Calculated properties

crystal  space group  case  method  remark  result
Y2Ge  Cmcm  -  DFT (r2SCAN)  -  G 37 GPa; Young's modulus E 93 GPa
GdScO3  P6_3cm  -  DFT (r2SCAN)  -  heat of formation -3.8 eV atom⁻¹
CaTe2O5  P2_1/c  -  DFT (r2SCAN)  -  largest principal value of the r2SCAN BTE lattice thermal conductivity tensor at 300 K 1.84 W m⁻¹ K⁻¹
calcite-type ScBO3  -  -  hybrid DFT (HSE06)  -  HSE06 BTE lattice thermal conductivity κ_L in the best-conducting direction at 300 K 18.79 W m⁻¹ K⁻¹
Y5Se5S2  C2/m  -  r2SCAN+rVV10, from the optical spectrum  -  intraband plasma frequency 2.06 eV
Fe3Ga4  C2/m  (110) surface  DFT (r2SCAN)  -  WF 4.5 eV
Zr2N2S  P6_3/mmc  -  vdW-DF3-opt2  -  heat of formation -1.9 eV atom⁻¹
ε-Ag3Sn  Pmmn  -  DFT (r2SCAN)  -  electron–phonon coupling constant times mean square phonon energy in r2SCAN 39 meV²; logarithmic average phonon frequency ω_log in r2SCAN 9.0 meV
bcc SF6  Im-3m  -  rev-vdW-DF2  -  net magnetization 0.0 μB/atom
Ba2YAg5S6  C2/m  -  DFT (r2SCAN)  -  G 23 GPa; Young's modulus E 62 GPa
ScGaS3  Cmc2_1  -  HSE06+D3  -  heat of formation -1.5 eV atom⁻¹
HfTa3C4  Cmmm  -  r2SCAN, for the best-conducting or the mean polarisation  above a zero of ε1 at 2.41 eV that is too damped to count  lowest plasmon energy ħω_p (highest-conductivity or averaged polarization) 23.18 eV
Y4AsTe3  Cmmm  -  DFT (r2SCAN)  -  ρ_ph(300 K) along the best-conducting direction (r2SCAN) 38.01 micro-ohm cm
Cd3SbI2Cl  Pm  -  hybrid DFT (HSE06)  -  calculated minimum direct band gap 1.53 eV
K2W(O2)4  R-3c  -  r2SCANh  -  net magnetization 0.0 μB/atom
Sr3Al2O6  I4/mmm  -  strained cells' stresses (r2SCAN)  -  longitudinal elastic modulus (AMSET input) 235 GPa
Mg2Ti3O8  P6_3mc  -  r2SCAN+U with the gap of HSE06  -  minimum wavelength for anomalous GVD in a waveguide 670 nm
Mg2Sn2AsP3  C2  gap: own, wavelength: 1550, thickness: 500  DFT (r2SCAN)  -  calculated optical absorption edge minus bandgap 0.10 eV; calculated Kane energy at the minimum direct band gap 3.66 eV; index of refraction at 1550 nm 2.89; birefringence at a wavelength of 1550 nm 0.042
Cu2HgGeTe2Se2  C2  -  hybrid DFT (HSE06)  -  calculated minimum direct band gap 0.38 eV
TaCoGe  Pnma  -  DFT-PBEsol  -  volume per atom 14 Å3/atom
IrPt2Au  P4/mmm  -  DFT (r2SCAN)  -  net magnetization 0.0 μB/atom
MgMo2O4  Fd-3m  -  Boltzmann equation in r2SCAN+U+rVV10  -  wave-like tunneling fraction of the lattice thermal conductivity at 300 K from the Boltzmann transport equation with r2SCAN+U 2.00 %; mean fractional linewidth ⟨Γ/ω⟩ at T = 300 K from the r2SCAN+U phonon Boltzmann equation 0.50 %
Cs2N2F  C2/m  -  DFT (r2SCAN)  -  calculated electronic band gap 0.2 eV
Cd3AsCl3  Pnma  (210) slab  r2SCAN+rVV10  -  γ_surf 0.4 J/m²